First-principles data

When CsAg2Cl3 (Cmcm) is calculated with r²SCAN, the heat of formation is -1.16 eV/atom.